Simulation summary

formula  space group  case  theory  remark  result
Ni₃PdPt₄  I4/mmm  +1.5% biaxial strain in the (110) plane  r2SCAN  doubtful  elastic strain energy 7.542 meV per atom; mean in-plane stress (negative in compression) 5.677 GPa
BCaNPd  P4/nmm  +3% biaxial strain in the (110) plane, other dimensions held  SevenNet-l3i5 (machine-learned potential)  -  elastic strain energy 18.37 meV per atom; mean in-plane stress (negative in compression) 6.629 GPa
Co₇Cr  P4/mmm  -1.5% biaxial strain in the (001) plane  r2SCAN  doubtful  elastic strain energy 2.828 meV per atom; mean in-plane stress (negative in compression) -3.091 GPa
HfPd₄Pt₂Zr  P4/mmm  +1.6% biaxial strain in the (110) plane  r2SCAN  -  elastic strain energy 7.141 meV per atom; mean in-plane stress (negative in compression) 4.252 GPa
Al₂Co₃  R3̄m  -0.8% uniaxial strain along [0001]  EAM (force field)  -  elastic strain energy 0.305 meV per atom; uniaxial stress σ (positive in tension) -0.880 GPa
Ga2Al4P5As  Cm  +1% biaxial strain in the (001) plane  GFN1-xTB (tight binding)  -  elastic strain energy 1.575 meV per atom; mean in-plane stress (negative in compression) 1.138 GPa
Cu₄GeSe₆SiTe₂Zn₂  Pm  +5.4% shear strain between [010] and [100]  GAM  -  elastic strain energy 6.008 meV per atom; τ 1.427 GPa
S₃SeSn₄  Pm  -2.4% biaxial strain in the (010) plane  PBEsol  -  elastic strain energy 6.411 meV per atom; mean in-plane stress (negative in compression) -1.860 GPa
Cd₂S₅TeZn₄  P3  -4.5% biaxial strain in the (0001) plane, other dimensions held  PET-OMat-S (machine-learned potential)  -  elastic strain energy 44.78 meV per atom; mean in-plane stress (negative in compression) -7.449 GPa
HgS₂Te₃Zn₄  Cm  -1.5% biaxial strain in the (001) plane  CHGNet 0.3.0+D3(BJ) (machine-learned potential)  -  elastic strain energy 0.783 meV per atom; mean in-plane stress (negative in compression) -0.333 GPa
AlRu₇  Fm3̄m  +2.25% shear strain between [110] and [001]  PET-MAD-S 1.6 (machine-learned potential)  -  elastic strain energy 3.556 meV per atom; τ 3.706 GPa
C₆H₈Al₂O₄  P1̄  -1% uniaxial strain along [001]  rVV10  -  elastic strain energy 0.023 meV per atom; uniaxial stress σ (positive in tension) -0.073 GPa
AlInS₃  R3c  +1% biaxial strain in the (0001) plane  PBEsol  -  elastic strain energy 2.125 meV per atom; mean in-plane stress (negative in compression) 1.807 GPa
Fe₃Ir  P6₃/mmc  +3% biaxial strain in the (0001) plane, other dimensions held  r2SCAN  doubtful  elastic strain energy 44.50 meV per atom
FMg₆NSi₂  Fm3̄m  +1.6% biaxial strain in the (111) plane, other dimensions held  PBEsol  -  elastic strain energy 4.168 meV per atom; mean in-plane stress (negative in compression) 2.586 GPa
CsN₄RbV₂  F4̄3m  -1.2% biaxial strain in the (001) plane  PET-OMat-S (machine-learned potential)  -  elastic strain energy 1.690 meV per atom; mean in-plane stress (negative in compression) -1.276 GPa
LaLuO3  P3m1  -0.8% biaxial strain in the (11-20) plane  PET-OMat-S (machine-learned potential)  -  elastic strain energy 0.822 meV per atom; mean in-plane stress (negative in compression) -1.109 GPa
Ca2V3O8  C2/m  -0.75% biaxial strain in the (001) plane  SevenNet-l3i5 (machine-learned potential)  -  elastic strain energy 0.673 meV per atom; mean in-plane stress (negative in compression) -1.146 GPa
Mn₄Nb₅Ru  P4/mmm  +3% biaxial strain in the (001) plane, other dimensions held  PET-OMat-S (machine-learned potential)  -  elastic strain energy 37.88 meV per atom; mean in-plane stress (negative in compression) 13.15 GPa
InO₄Ru  P2₁/c  +3% biaxial strain in the (001) plane  PET-OMat-S (machine-learned potential)  -  elastic strain energy 15.34 meV per atom; mean in-plane stress (negative in compression) 6.508 GPa
HgIn4As4Se  R3m  +2.25% shear strain between [0001] and [1-100]  vdW-DF2  -  elastic strain energy 0.775 meV per atom; τ 0.338 GPa
Ge₂PtTi  Pmc2₁  -1.5% uniaxial strain along [010]  PET-OMat-S (machine-learned potential)  doubtful: it relaxed to a cell whose proportions differ from the given one's by over 8%  elastic strain energy 0.974 meV per atom; uniaxial stress σ (positive in tension) -1.100 GPa
α-NbO₂  -  +1% biaxial strain in the (001) plane, other dimensions held  r2SCAN  -  elastic strain energy 3.756 meV per atom; mean in-plane stress (negative in compression) 4.953 GPa
In3Ga4SbAs6  Cm  +2% biaxial strain in the (001) plane  PBEsol  -  elastic strain energy 7.502 meV per atom; mean in-plane stress (negative in compression) 2.379 GPa